Calculated properties

1. clean Cu(111) surface versus an a-TiO2 surface with 4.1 OH groups per nm², initial uptake of trichloro(cyclopentadienyl)hafnium with no inhibitor, at 10 Pa precursor: transition-state theory on optB88-vdW//r²SCAN+rVV10 (no better than guessing on published processes) (remark: r2SCAN+rVV10 missed its lab check on sticking probabilities; first steps on ideal surfaces, not a film's selectivity; one patch of a glass that a learned potential made; the limits are for a further step that takes 1 s or no time; this approach missed its lab check on selectivity) lower bound on log10(r_uptake on Cu(111) / r_uptake on TiO2) at 150 °C -8.9, lower bound on log10(r_uptake on Cu(111) / r_uptake on TiO2) at 250 °C -10.6, lower bound on log10(r_uptake on Cu(111) / r_uptake on TiO2) at 350 °C -11.7, upper limit of the log10 uptake-rate ratio Cu(111)/TiO2 at 150 °C 0.0, upper limit of the log10 uptake-rate ratio Cu(111)/TiO2 at 250 °C -0.3, upper limit of the log10 uptake-rate ratio Cu(111)/TiO2 at 350 °C -0.8